Computed values

cubic C (Fd-3m, No. 227), substitutional tellurium atom (TeC), charge +2, defect conc. 1E20 cm-3, w/o free-carrier scattering by HSE06 (partly with r²SCAN force constants) + T-matrix and Boltzmann transport (remark: the same calculation in r2SCAN missed its lab check on dopants that give free carriers; from a small supercell, whose images affect the defect strongly) → κ_lat at 300 K with the defects modeled as pure mass disorder 557 W/(m K), lattice thermal conductivity at 300 K with defect scattering from force-constant changes only 1050 W/(m K)
3C-SiC, lanthanum at the silicon position (LaSi), charge state q = 0, spin S = 1/2 by r²SCAN + T-matrix and Boltzmann transport (remark: this method missed its lab check; leaves out scattering by the defect's spin or reorientation; may not be converged in the phonon mesh; rough, as it's largely extrapolated to long waves) → phonon thermal conductivity at 300 K and a defect density of 1 × 10²¹ cm⁻³ 40.4 W/(m K)
α-Al2O3, manganese at the aluminum position (MnAl), 1 × 10^20 defects per cm^3, each with charge -1 and 5 unpaired electrons, no scattering by free carriers, mean over crystal directions by HSE06 (partly with r²SCAN force constants) + T-matrix and Boltzmann transport (remark: the same calculation in r2SCAN missed its lab check on dopants that give free carriers; the defect's scattering is probably a little low; leaves out scattering by the defect's spin or reorientation) → lattice thermal conductivity at 300 K with defect scattering from force-constant changes only 33.8 W/(m K)
zinc blende GaP (F-43m, No. 216), hydrogen at the phosphorus position (HP), +2 charge state, H displaced from the lattice site on relaxation, without phonon–carrier scattering by PBEsol (partly with r²SCAN force constants) + T-matrix and Boltzmann transport (remark: the same calculation in r2SCAN missed its lab check on dopants that give free carriers; the defect's scattering is probably a little low; rough, as it's largely extrapolated to long waves; rough, as an atom is too loosely held to be harmonic) → phonon thermal conductivity at 300 K and a defect density of 1 × 10²¹ cm⁻³ 6.59 W/(m K)